Computed values

(10-10)-oriented FeAl6Si2 surface (space group P-62m), 17.3 Å thick; r²SCAN; avg. NN distance rNN: 2.459 angstrom; extent of the slab's atomic coordinates along the surface normal: 15.51 angstrom; shortest interatomic distance: 2.364 angstrom
(100)-oriented RuNiGeSi surface (space group P21), 4.6 Å thick; r²SCAN; avg. NN distance rNN: 2.332 angstrom; extent of the slab's atomic coordinates along the surface normal: 3.631 angstrom; shortest interatomic distance: 2.304 angstrom
MgAgF4 (space group P21/c), (001) surface, 13.5 Å film; r²SCAN; avg. NN distance rNN: 1.977 angstrom; extent of the slab's atomic coordinates along the surface normal: 12.62 angstrom; shortest interatomic distance: 1.885 angstrom
(001)-oriented θ-aluminum oxide surface, 10.9 Å thick; r²SCAN; avg. NN distance rNN: 1.760 angstrom; extent of the slab's atomic coordinates along the surface normal: 9.851 angstrom; shortest interatomic distance: 1.701 angstrom
(111)-oriented beta-cobalt surface, 14.0 Å thick; PBEsol; avg. NN distance rNN: 2.417 angstrom; extent of the slab's atomic coordinates along the surface normal: 11.91 angstrom; shortest interatomic distance: 2.399 angstrom
(100)-oriented KRh2P2 surface (space group I4/mmm), 7.8 Å thick; r²SCAN; avg. NN distance rNN: 2.508 angstrom; extent of the slab's atomic coordinates along the surface normal: 6.306 angstrom; shortest interatomic distance: 2.225 angstrom
(001)-oriented Hf3Cr2N5 surface (space group I4/mmm), 10.9 Å thick; r²SCAN; avg. NN distance rNN: 2.116 angstrom; extent of the slab's atomic coordinates along the surface normal: 8.721 angstrom; shortest interatomic distance: 2.025 angstrom
(010)-oriented In2AlAs2Sb surface (space group Cm), 8.6 Å thick; HSE06; avg. NN distance rNN: 2.548 angstrom; extent of the slab's atomic coordinates along the surface normal: 7.347 angstrom; shortest interatomic distance: 2.423 angstrom
Zr2VS4Te2 (space group Cm), sheet, 1-layer; r2SCAN+D3(BJ); avg. NN distance rNN: 2.553 angstrom; z_max − z_min of the atomic positions: 3.945 angstrom; lattice parameter a: 3.576 angstrom; lattice constant b: 19.24 angstrom
(100)-oriented SrRuRhP2 surface (space group I-4m2), 3.9 Å thick; r²SCAN; avg. NN distance rNN: 2.425 angstrom; extent of the slab's atomic coordinates along the surface normal: 3.132 angstrom; shortest interatomic distance: 2.238 angstrom
(0001)-oriented Fe2Co2Ge surface (space group R-3m), 4.1 Å thick; r²SCAN; avg. NN distance rNN: 2.329 angstrom; extent of the slab's atomic coordinates along the surface normal: 3.115 angstrom; shortest interatomic distance: 2.303 angstrom
Mg6AuGa (space group I4/mmm), (100) surface, 12.3 Å film; r²SCAN; avg. NN distance rNN: 2.888 angstrom; extent of the slab's atomic coordinates along the surface normal: 10.43 angstrom; shortest interatomic distance: 2.773 angstrom